First-principles data

At the SG4 level, the HgBiAs (11-20) surface (space group R3m, rhombohedral) (8.0 Å film) (remark: doubtful: it includes the strain energy of another functional's geometry) shows a surface energy γ of 0.3 J/m^2.